Calculated properties

With optB88-vdW//r2SCAN+rVV10, we obtain for butyltrihydroxysilane adsorbed on amorphous SiO2 with 4.1 OH/nm² (1.45 nm² cell) (remark: not checked against measurements; one patch of a glass that a learned potential made; the slab has a lower form) a non-dissociative adsorption energy (negative if bound) of -1.59 eV.
Calculations on Mo(CO)6 adsorbed on a full inhibitor layer of 1,3-dimethylimidazol-2-ylidene (bound by IMe → C5H7N2* + ½ H2; 3.4 per nm²) on bare W(110) (1.48 nm² cell) with optB88-vdW//r2SCAN+rVV10 (remark: not checked against measurements) yield a non-dissociative adsorption energy (negative if bound) of -0.69 eV.
With r2SCAN+rVV10, we obtain for MoO2Cl2 adsorbed on a full inhibitor layer of acetic acid (bound by AcOH → C2H3O2* + ½ H2; 5.6 per nm²) on bare TiN(100) (1.78 nm² cell) (remark: not checked against measurements; the adsorbed precursor is ionized, so this holds only at about one per cell) a non-dissociative adsorption energy (negative if bound) of -0.81 eV.
With optB88-vdW//r2SCAN+rVV10, we obtain for Mo(CO)6 adsorbed on a full inhibitor layer of hexafluoroacetylacetone (enol) (bound by Hhfac + NH2* → C5HO2F6* + NH3; 1.7 per nm²), less one molecule per cell, on amorphous Si3N4, surface groups: 4.3 NH2/nm² + 4.3 NH/nm² (1.16 nm² cell) (remark: not checked against measurements; one patch of a glass that a learned potential made; the slab has a lower form) a non-dissociative adsorption energy (negative if bound) of -0.89 eV.